Computed values

Task: estimate the LDA result for MnI2 (C2/m) (+3.6% uniaxial strain along [010]) (remark: doubtful).
Answer: conduction-band effective mass 1.42 m_e

Q: What does r2SCAN give for Ruddlesden-Popper MnSr₂O₄ (uniaxial [110] strain of +1%) (remark: doubtful)?
A: The conduction-band effective mass is 0.38 m_e.

Task: estimate the r2SCAN result for ZrHfSr₂O₆ (#225).
Answer: conduction-band effective mass 0.50 m_e

Task: estimate the PBEsol result for C₅SiN₈ (#82).
Answer: conduction-band effective mass 0.61 m_e